Computed values

compound; space group; method; remark; mixing enthalpy with respect to R3m ZrCl2 and R3m HfCl2 [meV/atom]
Hf3ZrCl8; #160; r2SCAN+rVV10; doubtful: it includes the strain energy of another functional's geometry; 0.127